{"formula": "monoclinic ZrO2", "sg": "P21/c", "case": "Sr on Zr's site next to Ta on Zr's site, charge 0, spin 1/2, about C1 symmetry, nucleus: Zr with 7 O at 1.98 to 2.47 Å, 2.1 Å from the atom with the most spin", "xc": "DD-PBE0 on HSE06 geometries", "remark": "this charge is never the stable one; the isotropic part is numerically unsure by about 3 MHz; the isotropic part lacks core polarization", "isotropic ⁹¹Zr hyperfine coupling a [MHz]": 13.9}
{"formula": "HfZrO4", "sg": "Pc", "case": "H–Y complex (H_i–Y_Zr), polar orthorhombic phase, Hf and Zr in alternate (001) planes, charge -1, spin 1/2, about C1 symmetry, nucleus: Zr with 7 O at 2.05 to 2.25 Å, 3.53 Å from the atom with the most spin", "xc": "PBEsol on HSE06 geometries", "remark": "hardly checked against measurements for such a metal; this charge is never the stable one; much of the isotropic part may be the PAW potential's error; the isotropic part is numerically unsure by about 3 MHz; the orbital term is left out, and may be large; the isotropic part lacks core polarization", "isotropic ⁹¹Zr hyperfine coupling a [MHz]": -10.5}